crystal	symmetry	case	theory	remark	defect formation energy [eV]
In8N5P3	Pm	neutral H interstitial, 32-atom cell, from the pure elements	DFT-PBEsol	-	0.2
copper cobaltite	Fd-3m	neutral Co vacancy defect (Vac_{Co}), 28-atom simulation cell, with respect to the elemental phases	DFT-PBEsol	doubtful	3.0
HfZrSn2S8	P2/m	neutral Sn vacancy defect (Vac_{Sn}) (site 2 of 2), 24-atom simulation cell, with respect to the elemental phases	HSE06+D3(BJ)	doubtful: it includes the strain energy of another functional's geometry	5.0
Au6Cu	P4/mmm	neutral Au vacancy defect (Vac_{Au}) (10-fold site), Cu-rich limit, 28-atom supercell	BEEF-vdW	doubtful: it includes the strain energy of another functional's geometry	0.1
Sr2Ag4Zn3In	P-4m2	neutral Zn on the Ag site (Zn_{Ag}) (site 2 of 3), 30-atom simulation cell, with respect to the elemental phases	hybrid DFT (HSE06)	doubtful: it includes the strain energy of another functional's geometry	0.0
Pb3SnS2Se2	Cmmm	neutral Pb vacancy defect (Vac_{Pb}) (next to 2 S and 4 Se), 32-atom simulation cell, with respect to the elemental phases	DFT-PBEsol	-	1.4
Ca2Rh3Ni	R-3m	neutral interstitial C (C_{i}), 24-atom simulation cell, with respect to the elemental phases	vdW-DF	doubtful: it includes the strain energy of another functional's geometry	1.5
B6As5Sb	Pm	neutral B vacancy defect (Vac_{B}) (site 5 of 6), 48-atom simulation cell, with respect to the elemental phases	hybrid DFT (HSE06)	doubtful: it includes the strain energy of another functional's geometry	2.6
ZrTiGeSi3	C2221	neutral Si vacancy defect (Vac_{Si}) (10-fold site), 36-atom simulation cell, with respect to the elemental phases	AM05	doubtful: it includes the strain energy of another functional's geometry	2.3
CaAg11Zn	P-1	neutral Ag vacancy defect (Vac_{Ag}) (next to 9 Ag, 2 Ca and 1 Zn), 26-atom simulation cell, with respect to the elemental phases	r2SCAN+D4	doubtful: it includes the strain energy of another functional's geometry	1.0
In7GaTe3Se5	P3m1	neutral Se vacancy defect (Vac_{Se}) (site 1 of 5), 48-atom simulation cell, with respect to the elemental phases	rVV10	-	2.3
Pd2CuIn	I4/mmm	neutral Pd-on-Cu antisite, 32-atom cell, from the pure elements	DFT (r2SCAN)	-	-0.3
CsAuCdSe2	C2/m	neutral Au on the Cd site (Au_{Cd}), 30-atom simulation cell, with respect to the elemental phases	DFT-PBEsol	-	1.9
HfCu8In3	P3m1	neutral Hf on the Cu site (Hf_{Cu}) (site 4 of 4), 36-atom simulation cell, with respect to the elemental phases	DFT (r2SCAN)	-	1.3
ScCoNiGe2	I-4m2	neutral interstitial C (C_{i}), 25-atom simulation cell, with respect to the elemental phases	hybrid DFT (HSE06)	doubtful: it includes the strain energy of another functional's geometry	2.3
Ir2RhGa4	I4/mmm	neutral Ga on the Rh site (Ga_{Rh}), 28-atom simulation cell, with respect to the elemental phases	hybrid DFT (HSE06)	doubtful: it includes the strain energy of another functional's geometry	2.9